r2SCAN+rVV10 predicts that one Cu ad-atom on Cu(111) covered by 1.0 ML of pseudomorphic Pd (remark: the adatom is metastable, as it's lower once it enters or rearranges the surface; the adatom is partly embedded, or the surface buckles under it; the added element's arrangement is assumed) has an exchange-reaction energy with a surface atom of -0.263 eV.